Calculated properties

Task: estimate the HSE06 (relaxed in HSE06) result for a single Cl-for-O substitution in an amorphous InGaZnO4 model obtained by cooling at 3 K ps⁻¹ (site mean, EF set to the CBM, μ values = ½E(Cl2) and ½E(O2)) (remark: a learned potential made the glass; not checked against measurements).
Answer: formation energy of the defect in the +1 charge state 1.88 eV